Calculations on Tl3VO4 (space group #44) with at 0 K, r2SCAN yield a maximum r_ij^S of 1.52 pm/V, a highest clamped EO figure of merit n³r of 18.6 pm/V and a maximum clamped electro-optic figure of merit n³r/ε (ε along the field) of 1.39 pm/V.

With r2SCAN, we obtain for Li2MgPt4Zn (space group P4/mmm) a ρ of 13.39 g/cm^3, an E_compound − E_competing phases of 26 meV atom⁻¹, an E_coh per atom of 4.32 eV atom⁻¹ and a DOS(E_F) of 0.26 per eV per atom.